Calculated properties

Formula, Symmetry, Case, measured, Functional, Remark, EA [eV]
Zn2SSe, R3m, "(11-20) surface, 3.9 Å film", -, HSE06@PBE, -, 3.0
rock salt TlI, -, "(110)-oriented surface, t_film = 15.1 Å", TlI (Cmcm): electron affinity 3 eV (p-type), DFT (LDA), -, 3.4
sinoite (Si2N2O), -, "(010)-oriented surface, t_film = 5.5 Å", -, PBE+D4, -, 3.8
CsSbO2, No. 15, "(001)-oriented surface, t_film = 9.4 Å", -, HSE06@PBE, -, 1.6
In3Ga3S3TeSe2, -, sheet, -, LAK, doubtful, 3.2
diamond cubic Si, No. 227, "(110)-oriented surface, slab thickness 9.6 Å, H-passivated", -, DFT-PBE, -, 3.7
ordered AlP0.5Sb0.5, No. 160, "(11-20)-oriented surface, t_film = 8.2 Å", -, WC, -, 4.4
MgZnO2, Pmmn, "(100) surface, 6.1 Å film", -, revTPSS, "doubtful: the cells may differ in a second way, such as a distortion that only some of them made, so their differences needn't come from the stated change", 2.6
Bi2Sb2Se3Te3, C2/m, "(010) surface, 6.3 Å film", -, DFT (LDA), -, 4.7
Sb2Se3, No. 62, "freestanding sheet, 2-layer slab", Sb2Se3 (Pnma): electron affinity 4.15 eV, r²SCAN+rVV10, -, 4.2
Bi2Mg2Sr, No. 164, "(11-20)-oriented surface, t_film = 9.6 Å", -, DFT-HSE06, -, 3.1
Ga3N2As, No. 44, "(100)-oriented surface, t_film = 3.4 Å", -, DFT (LDA), -, 3.3